Formula & Case & Theory & Remark & Quadrupole coupling C_Q of ¹⁷O [MHz] \\
\hline
InGaZnO$_4$ (amorphous, low density, 5.24 g/cm³) & O atom (bonded to 1 In, 1 Ga and 1 Zn; 3.00 Å from the defect) at an O vacancy (charge +2; the missing O was bonded to 1 In, 1 Ga and 2 Zn; nearest metals In at 2.3 Å, Zn at 2.4 Å, Zn at 2.5 Å, Ga at 2.8 Å and Zn at 3.4 Å) & HSE06 on r2SCAN geometries & such values missed their lab check; a learned potential made the glass & 5.73 \\